Calculated properties

At the PET-OMAD-S+D3(BJ) (machine-learned potential) level, Te substituting for Sb in In2Al2As3Sb (P3m1) (1 in 4) shows a substitution energy of -0.45 eV.
According to OFR2, Zn6Se4TeS (C222) has an energy of formation of -0.72 eV per atom.
At the rVV10 level, Cd3Hg2SeTe4 (R3m) (remark: doubtful: it includes the strain energy of another functional's geometry) shows an energy of formation of -0.26 eV per atom.
According to DFT-r2SCAN, MgCd3S3Te (Cm) has a lattice constant a of 27.80 Å, a lattice constant b of 4.250 Å and a lattice constant c of 7.332 Å.
At the DFT-HSE06 level, a UTcC2(001) slab (Pnma) (11.0 Å thick film) (remark: doubtful: it includes the strain energy of another functional's geometry) shows a surface energy of 2.86 J/m².
According to DFT-HSE06, AgAl8 (I4/mmm) has a theoretical band gap of 0.00 eV.
According to r2SCAN+rVV10, a neutral S vacancy (site 3 of 3) in W3MoS6Se2 (P-6m2) (36-atom cell) has a theoretical widest gap near the Fermi level of 0.425 eV and a theoretical gap between filled and empty levels of 0.000 eV.
According to EAM (force field), Pd4Cu5 (I4/mmm) has a lowest optical phonon at the zone centre (negative if imaginary) of 105.4 cm⁻¹.
According to HSE12, a sheet of ThOI2 (R3m) (4 layers) has an electron affinity of 3.78 eV.
At the DFT-r2SCAN level, an AcHO2(100) slab (P21) (4.2 Å thick film) shows an electron affinity of 1.19 eV.
According to DFT-PBEsol, the (001) surface of AlSn4 (Ccce) (13.2 Å film) has a surface energy of 0.55 J/m².
According to DFT-r2SCAN, Ti4TaMo3C6 (P1) has a mean distance from Mo to its 5 nearest neighbours of 2.164 Å.